underdense amorphous InGaZnO$_{4}$ of density 5.53 g/cm³, O atom (bonded to 1 In, 1 Ga and 2 Zn at 1.88 to 2.26 Å), defect-free, quenched sample 4
functional: HSE06 on r²SCAN geometries
remark: such values missed their lab check; a learned potential made the glass
¹⁷O quadrupolar coupling constant C_Q: 3.30 MHz

SiH2(NHtBu)2 adsorbed on bare Si(100), with buckled dimers (p(2×2)), coverage 0.42 per nm², intact
functional: rev-vdW-DF2//r²SCAN+rVV10
remark: the same calculation in r2SCAN+rVV10 missed its lab check; at best metastable, as a reacted form is lower in r2SCAN+rVV10
E$_{slab}$+ads − E$_{slab}$ − E$_{ads}$,free: -1.72 eV

amorphous SiO2 with 4.1 OH per nm², reaction O-H* + RuO4 → O-RuO3(OH)* at a full inhibitor layer of CF3COOH (bound by CF3COOH + OH* → C2O2F3* + H2O; 3.4 per nm²), 1.45 nm² cell, gas at 10 Pa
functional: transition-state theory on optB88-vdW//r²SCAN+rVV10
remark: not checked against measurements; one patch of a glass that a learned potential made; the slab has a lower form; with estimated vibrations
Arrhenius activation energy E$_{a}$ with the adsorbed state as initial state, T = 250 °C: 1.68 eV
log10 of the surface reaction rate constant relative to the adsorbed state, k in s⁻¹, T = 250 °C: -5.0
common logarithm of the rate coefficient for the reverse process (per second) at 250 °C: 12.5
log10 of the forward rate per site in s⁻¹ at 250 °C, ignoring the reverse reaction: -12.5

reaction Ir(MeCp)(cod)* → Ir(cyclo[CCH2CH2CHCHCH2CH2CH])(MeCp)* + H* on Ir(211), cod: 1,5-cyclooctadiene
functional: r²SCAN+rVV10//rev-vdW-DF2
remark: this method puts whole depositions too far uphill
reaction energy with each species adsorbed separately: -1.69 eV

side-chain bond scission in cyclo[C(C(CH)(CH$_{3}$))CHCHC(CH$_{3}$)CHCH]* to form cyclo[C(C(C)(CH$_{3}$))CHCHC(CH$_{3}$)CHCH]* and H* on Ru(0001)
functional: harmonic transition-state theory on r²SCAN+rVV10//rev-vdW-DF2
remark: the same calculation in rev-vdW-DF2 missed its lab check on barriers
log10 of the forward rate coefficient in s⁻¹ at 200 °C: 10.3
log10 of the forward rate coefficient in s⁻¹ at 300 °C: 10.9
log10 of the forward rate coefficient in s⁻¹ at 400 °C: 11.2
log10 k$_{b}$ (s⁻¹ per site, unit coverages) at 300 °C: 7.7

GaAs, $\mathrm{P_{As}}$ defect, neutral, 1e20 defects/cm³
functional: HSE06 (partly with r²SCAN force constants) + T-matrix and Boltzmann transport
remark: the same calculation in r2SCAN missed its lab check
mean rate of pure mass-difference scattering of phonons by defects at 0.5 THz: 0.0040 ns⁻¹
mean rate of pure mass-difference scattering of phonons by defects at 1 THz: 0.070 ns⁻¹
mean rate of pure mass-difference scattering of phonons by defects at 1.5 THz: 0.42 ns⁻¹
mean rate of pure mass-difference scattering of phonons by defects at 2 THz: 2.3 ns⁻¹
mean rate of pure mass-difference scattering of phonons by defects at 3 THz: 11 ns⁻¹
mean rate of pure mass-difference scattering of phonons by defects at 4 THz: 3.3 ns⁻¹

bare Mo(110), reaction MoCl5 → MoCl5* (between the inhibitors) at a full inhibitor layer of butanethiol (bound by BuSH → C4H9S* + ½ H2; 5.9 per nm²), 1.54 nm² cell, gas at 10 Pa
functional: transition-state theory on optB88-vdW//r²SCAN+rVV10
remark: not checked against measurements; each molecule is taken to wait as the bound ion; from a constrained structure, not a true saddle; its electronic state is in doubt; the adsorbed precursor is ionized, so this holds only at about one per cell; the inhibitors move aside, over an unknown barrier; the top may be a constrained point on the way into the layer; with estimated vibrations
log10 of the net turnover frequency in s⁻¹ at 250 °C, neglecting competing reactions: -17.5
log10 of the net turnover frequency in s⁻¹ at 400 °C, neglecting competing reactions: -13.2
log10 of the net turnover frequency in s⁻¹ at 550 °C, neglecting competing reactions: -10.9

isolated neutral Ag–Bi diatomic system, lowest electronic state found, relative to the separate atoms
functional: scalar-relativistic PBE0
remark: not checked against measurements
energy relative to the separated atoms at R = 0.4 Å: 8578.7 eV
energy relative to the separated atoms at R = 0.45 Å: 6006.6 eV
energy relative to the separated atoms at R = 0.5 Å: 4352.6 eV
energy relative to the separated atoms at R = 0.6 Å: 2453.0 eV
energy relative to the separated atoms at R = 0.7 Å: 1424.4 eV
energy relative to the separated atoms at R = 0.8 Å: 848.4 eV